DFT results

Within r2SCAN, Pd2CuAu (space group R3m) is found to have a C_abs/V of a small sphere in water (400–700 nm) of 19 μm²/μm³ and a C_abs/V of a small sphere in water (700–1350 nm) of 4.3 μm²/μm³.
Ag5Au2Sn (space group Pbam) was studied in r2SCAN, where its C_abs/V of a small sphere in water (400–700 nm) equals 21 μm²/μm³ and its C_abs/V of a small sphere in water (700–1350 nm) equals 2.4 μm²/μm³.
Within r2SCAN, YNi4P2 (space group P42/mnm) is found to have a C_abs/V of a small sphere in water (400–700 nm) of 21 μm²/μm³ and a C_abs/V of a small sphere in water (700–1350 nm) of 6.4 μm²/μm³.
orthorhombic In2Ba3Si3 (space group Cmcm, no. 63) was studied in r2SCAN, where its C_abs/V of a small sphere in water (400–700 nm) equals 10 μm²/μm³ and its C_abs/V of a small sphere in water (700–1350 nm) equals 3.6 μm²/μm³.
orthorhombic PtRu2Ta3 (space group Pmma, no. 51) was studied in r2SCAN, where its C_abs/V of a small sphere in water (400–700 nm) equals 10 μm²/μm³ and its C_abs/V of a small sphere in water (700–1350 nm) equals 4.2 μm²/μm³.
Y2NS (space group P63/mmc) was studied in r2SCAN, where its C_abs/V of a small sphere in water (400–700 nm) equals 21 μm²/μm³ and its C_abs/V of a small sphere in water (700–1350 nm) equals 14 μm²/μm³.
Within r2SCAN, rhombohedral Zn4Pd3 (space group R-3m, no. 166) is found to have a C_abs/V of a small sphere in water (400–700 nm) of 27 μm²/μm³ and a C_abs/V of a small sphere in water (700–1350 nm) of 2.7 μm²/μm³.
Within r2SCAN, Y6GeSe5 (space group C2/m) is found to have a C_abs/V of a small sphere in water (400–700 nm) of 18 μm²/μm³ and a C_abs/V of a small sphere in water (700–1350 nm) of 27 μm²/μm³.
monoclinic Ga2Pd4La2Ca (space group C2/m, no. 12) was studied in r2SCAN, where its C_abs/V of a small sphere in water (400–700 nm) equals 25 μm²/μm³ and its C_abs/V of a small sphere in water (700–1350 nm) equals 5.4 μm²/μm³.
Within r2SCAN, VCo5 (space group Cmmm) is found to have a C_abs/V of a small sphere in water (400–700 nm) of 8.9 μm²/μm³ and a C_abs/V of a small sphere in water (700–1350 nm) of 3.7 μm²/μm³.
tetragonal Ir5ZrP (space group P4/mmm, no. 123) was studied in r2SCAN, where its C_abs/V of a small sphere in water (400–700 nm) equals 9.9 μm²/μm³ and its C_abs/V of a small sphere in water (700–1350 nm) equals 4.9 μm²/μm³.
Within r²SCAN+rVV10, monoclinic BiSn2Y6Te3 (space group C2/m, no. 12) is found to have a C_abs/V of a small sphere in water (400–700 nm) of 14 μm²/μm³ and a C_abs/V of a small sphere in water (700–1350 nm) of 5.3 μm²/μm³.
Within r2SCAN, antiperovskite PdMn3N (space group Pm-3m, no. 221) is found to have a C_abs/V of a small sphere in water (400–700 nm) of 15 μm²/μm³ and a C_abs/V of a small sphere in water (700–1350 nm) of 6.6 μm²/μm³.
Within r2SCAN, tetragonal Au4Cu5Pd (space group P4/mmm, no. 123) is found to have a C_abs/V of a small sphere in water (400–700 nm) of 26 μm²/μm³ and a C_abs/V of a small sphere in water (700–1350 nm) of 2.9 μm²/μm³.
Within r2SCAN, orthorhombic AlTcTh (space group Pnma, no. 62) is found to have a C_abs/V of a small sphere in water (400–700 nm) of 9.0 μm²/μm³ and a C_abs/V of a small sphere in water (700–1350 nm) of 3.8 μm²/μm³.
Within r2SCAN, orthorhombic OsHo3 (space group Pnma, no. 62) is found to have a C_abs/V of a small sphere in water (400–700 nm) of 14 μm²/μm³ and a C_abs/V of a small sphere in water (700–1350 nm) of 5.8 μm²/μm³.